| formula | space group | system | theory | remark | result |
|---|---|---|---|---|---|
| tetragonal RaMn2As2 | #139 | - | r2SCAN + SOC | - | orbital moments (spins along c, Mn) 0.016 μB; orbital moments (spins along a, Mn) 0.013 μB |
| monoclinic Rb2MgPaS4 | #10 | - | r2SCAN+rVV10 | - | other spins edge below the valence band top 2.19 eV; other spins edge above the conduction band bottom 0.23 eV |
| full-Heusler Fe2NbAl | Fm-3m | - | HSE06 + SOC | - | undoped Seebeck coefficient (600 K) -103 μV/K; undoped Seebeck coefficient (900 K) -78 μV/K |
| Ba3AuSn3 | C2/m | - | DFT-r2SCAN | - | field gradient Vzz (Au) 38.5 ×10²¹ V/m²; field gradient's asymmetry (Au) 0.13; quadrupole coupling size (Au) 510 MHz; highest NQR line (Au) 256 MHz |
| orthorhombic CuMnAsS4 | #74 | - | r2SCAN + SOC | - | orbital moments (spins along b, Mn) 0.003 μB; orbital moments (spins along c, Mn) 0.003 μB |
| hexagonal AgCuGa2O4 | #187 | Mg_Ga, at the allowed chemical potentials that minimize its formation energy | r2SCAN with HSE06 band edges | further charges may be stable | formation energy with Fermi level in mid gap 0.34 eV |
| tetragonal Ta2NbFe3 | #123 | - | r2SCAN + SOC | - | orbital moments (spins along c, Ta) -0.011 μB; orbital moments (spins along c, Nb) 0.001 μB; orbital moments (spins along a, Ta) -0.006 μB |
| Cu6AuGa2 | Immm | - | DFT-r2SCAN | - | field gradient Vzz (Au) 20.0 ×10²¹ V/m²; field gradient's asymmetry (Au) 0.21; quadrupole coupling size (Au) 264 MHz; highest NQR line (Au) 133 MHz |
| triclinic Y2MgCrO6 | #2 | - | r2SCAN + SOC | - | orbital moments (spins along [1 0.99 0.62], Cr) -0.038 μB; orbital moments (spins along [1 −0.35 −0.30], Cr) -0.037 μB |
| orthorhombic BaAuScTe2Se | #63 | 197Au Mössbauer resonance | r2SCAN+rVV10 | - | quadrupole splitting (Au) -0.34 mm/s; field gradient Vzz (Au) -3.17 ×10²¹ V/m²; field gradient's asymmetry (Au) 0.35 |
| orthorhombic La2SnO2S3 | #62 | electron transport | HSE06 + SOC | - | Seebeck coefficient at 300 K (doping 1e+18 per cm³) -418 μV/K; Seebeck coefficient at 300 K (doping 1e+19 per cm³) -227 μV/K; Seebeck coefficient at 300 K (doping 1e+20 per cm³) -76 μV/K; Seebeck coefficient at 300 K (doping 1e+21 per cm³) -48 μV/K |
| cubic SrMg(110) deposited on trigonal germanium dioxide (10-11) | - | - | r2SCAN+rVV10 | this method failed a lab check: work of separation | work of separation 2.62 J/m² |